Computed values

When unstrained MoTe2 (P63/mmc) is measured, the density is 7.7 g/cm³. When unstrained MoTe2 (trigonal prismatic coordination, P63/mmc) is measured, a = 3.517 Å. r2SCAN+rVV10 predicts that hexagonal MoTe<sub>2</sub> (-1.5% uniaxial strain parallel to [0001]) has a lattice parameter a of 3.550 angstrom, a unit-cell edge length c of 13.99 angstrom, a crystal density of 7.635 g/cm³, a mean distance to the closest neighbouring atom of 2.723 angstrom, a shortest Te nearest-neighbour distance of 2.723 angstrom and a distance from Te to its farthest first-shell neighbor of 2.723 angstrom.
r²SCAN predicts that tetragonal ordered Mg<sub>0.5</sub>Zn<sub>0.5</sub>SnAs<sub>2</sub> (space group I-4) has a lattice parameter a of 5.965 angstrom, a unit-cell edge length c of 11.90 angstrom, a crystal density of 4.917 g/cm³ and a mean distance to the closest neighbouring atom of 2.532 angstrom.